DFT results

Calculations on the ligand transfer F* + SiCl4 → Cl* + SiFCl3, which hands Cl to a top Si atom (originally bonded to 3 O and 1 F) on amorphous SiO2 with 4.1×10¹⁴ F atoms/cm² (1.45 nm² surface cell) with ωB97M-V//r²SCAN+rVV10 with a CCSD(T) cluster correction (remark: not checked against measurements; one patch of a glass that a learned potential made) yield a binding energy of the reactant on the surface before reaction (negative if bound) of -0.55 eV, an energy change of reaction, separated reactants to products after desorption of 0.05 eV, a reaction energy to the adsorbed products, referenced to the separated reactants, excluding desorption of -0.17 eV and a desorption energy of the product molecule of 0.21 eV.

Calculations on the reaction PH2C(CH3)3(g) → PHC(CH3)3* + H* (dissociative adsorption) at two bonded surface atoms (bare Si and bare Si) on otherwise H-covered Si(110) (1.25 nm² cell) with HSE06-D3(BJ)//r²SCAN+rVV10 with a CCSD(T) cluster correction (remark: not checked against measurements) yield a pre-reaction adsorption energy, negative when bound of -1.55 eV and a reaction energy from separated reactants to product of -2.19 eV.